First-principles data

Q: What does r2SCAN give for EuNiAl4Si2 in No. 123?
A: The heat of formation is -0.48 eV/atom.

Task: estimate the r2SCAN result for RbNaSrBr4 in Imma.
Answer: theoretical direct band gap 4.76 eV

Task: estimate the PBEsol result for CsCl-type CuBe.
Answer: fully quasi-harmonic average linear thermal expansivity at 300 K using the PBEsol functional 14.6 ×10⁻⁶ K⁻¹ and magnitude ratio of negative to positive mode contributions to the CTE at 300 K (PBEsol) 0.0 %

Q: What does r2SCAN give for TiMn6Ga2Ge4 in No. 191?
A: The mean atomic volume is 14.1 Å^3/atom.

Q: What does r2SCAN+rVV10 give for Hf3O2Se2S2 in No. 164?
A: The heat of formation is -2.35 eV/atom.

Task: estimate the r2SCAN result for K2VO2(AsO4) in Pmc21.
Answer: mean atomic volume 15.5 Å^3/atom

Task: estimate the r2SCAN result for Hf3Ni2Rh3B in P-62m.
Answer: theoretical energy gap 0.00 eV

When GaN (P63mc) is measured, the band gap is 3.44 eV (wurtzite, 300 K) and the density is 6.1 g/cm³ (298 K).
Task: estimate the r2SCANh result for GaN.
Answer: theoretical direct band gap 3.13 eV, theoretical density 6.16 g/cm^3 and decomposition energy (negative if stable) -668 meV/atom

Q: What does r2SCAN+U give for MnTe6O13 in R-3?
A: The magnetization M is 0.00 μB per atom.

Task: estimate the PBE result for TaB in Pnma.
Answer: magnetization M 0.00 μB per atom

Q: What does r2SCAN+U ΔSCF, scaled to measurement give for Li4CaO3 in No. 166?
A: The position of the lowest-energy 4f-5d absorption band of Eu(II) is 1.95 eV and the Eu²⁺ 5d–4f emission energy is 1.65 eV.

Task: estimate the r2SCAN result for Mn2SbTe in No. 122.
Answer: mean atomic volume 30.9 Å^3/atom

Task: estimate the r2SCAN result for CuFeS2 in No. 14.
Answer: magnetization M 0.00 μB per atom

Q: What does r2SCAN give for SrCaSiO4 in No. 62?
A: The heat of formation is -3.30 eV/atom.

Q: What does r2SCAN+U give for SrCoReO6 in P4/nmm?
A: The heat of formation is -2.00 eV/atom.

Task: estimate the r2SCAN result for Nb4VSi3 in No. 140.
Answer: magnetization M 0.00 μB per atom

Q: What does r2SCAN give for Sc2CdGa in Fm-3m?
A: The theoretical density is 5.60 g/cm^3, the cohesive energy (E_coh) is 3.47 eV/atom and the D(E_F) is 0.714 per eV per atom.

Task: estimate the r2SCAN+rVV10 result for RbNi3AlO8 in No. 8.
Answer: theoretical direct band gap 1.03 eV

Task: estimate the PBEsol result for NpNiB4 in No. 55 (remark: the magnetic order is undecided).
Answer: magnetization M 0.47 μB per atom

Task: estimate the r2SCAN+rVV10 result for Fe3(OH)Cl5 in No. 157.
Answer: site magnetic moment (max.) 3.42 Bohr magnetons, saturation magnetisation μ_0M_s 0.00 T and ferromagnetic stabilization energy relative to the lowest competing magnetic order -1 meV per magnetic atom

Q: What does r2SCAN+rVV10 give for Cs2PtCl2F4 in I4/mmm?
A: The mean atomic volume is 21.7 Å^3/atom.

Task: estimate the r2SCAN result for Ba5Pt2Tl in No. 140.
Answer: theoretical density 7.10 g/cm^3, cohesive energy (E_coh) 3.61 eV/atom and D(E_F) 0.784 per eV per atom

Task: estimate the PBE result for Cu5Si2S7 in No. 5.
Answer: heat of formation -0.34 eV/atom

Task: estimate the HSE06 result for BaCu2As4 in Fddd.
Answer: theoretical energy gap 0.00 eV